Calculated properties

Formula & Space group & System & Theory & Remark & Result \\
\hline
CrFeIr2 & Pmmm & +1% biaxial strain in the (001) plane & HSE06 & - & DOS within ~0.2 eV of E$_{F}$ 0.434 states/eV per atom; spin polarisation in the vicinity of the Fermi level -26.27 % \\
Hg$_{2}$CdS$_{2}$Se & R3m & - & PBEsol & - & Hill shear modulus 15.31 GPa; Young's modulus E in the Hill approximation 42.14 GPa; c$_{11}$ 79.96 GPa; c$_{12}$ 49.38 GPa; c$_{13}$ 40.76 GPa; c$_{33}$ 90.02 GPa \\
Bi$_{2}$Fe$_{2}$Ra & I4/mmm & - & HSE06 & - & calculated energy band gap 0.00 eV \\
Pt$_{2}$NiCo & P$\bar{6}$m2 & - & HSE06 & - & total magnetic moment per atom 1.00 μ_B/atom \\
YSbS & P4/nmm & - & HSE06 & doubtful & calculated energy band gap 0.27 eV \\
Zr$_{2}$HfSe$_{6}$ & P$\bar{3}$1c & +1% biaxial strain in the (0001) plane & GLLB-SC & - & calculated min. direct gap 1.737 eV \\
Cd2InTaO6 & R3 & on the lattice of Mn2InTaO6 & r²SCAN-L & - & calculated energy band gap 2.77 eV \\
Sn$_{2}$Ta$_{2}$S$_{7}$Se & P3m1 & at 1 GPa & HSE06+D3(BJ) & - & average volume per atom 19.7 A^3/atom \\